According to CHGNet 0.3.0+D3(BJ) (machine-learned potential), Zr2GeSiO8 (space group P3) (-1.5% uniaxial strain along [11-20]) has a strain energy of 0.529 meV per atom and a longitudinal stress in uniaxial tension (+) or compression (−) of -0.394 GPa. At the DFT (PBEsol) level, Nb2AsP (space group Pc) (+1.5% uniaxial strain along [001]) shows a strain energy of 2.513 meV per atom and a longitudinal stress in uniaxial tension (+) or compression (−) of 3.215 GPa. At the SevenNet-l3i5 (machine-learned potential) level, tetragonal Nb1 O6 Pb2 Zr1 (space group P4mm) (biaxial ε∥ = +1.2%, (001) plane) shows a strain energy of 2.876 meV per atom and a direction-averaged in-plane stress σip (positive for tension) of 2.661 GPa. According to DFT (PBEsol), monoclinic In₂Si₂O₇ (indium disilicate) (space group C2/m) (biaxial ε∥ = -1%, (001) plane) has a strain energy of 1.739 meV per atom and a direction-averaged in-plane stress σip (positive for tension) of -2.113 GPa.